DFT results

We ran r2SCAN on NdIrSi3 in I4mm and found that its bulk modulus is 135 GPa.
When KLiFeSe2 in I-4m2 is calculated with r2SCAN, the density is 3.72 g/cm³, the energy above competing phases is 55 meV/atom and the cohesive energy is 3.46 eV/atom.
When LaIr2Al2 in P4/nmm is calculated with r2SCAN, the density is 10.15 g/cm³, the energy above competing phases is -18 meV/atom, the cohesive energy is 6.04 eV/atom and the states at Fermi level is 0.41 per eV per atom.
When InHfTaO6 in No. 149 is calculated with HSE06, the energy of formation is -2.69 eV per atom.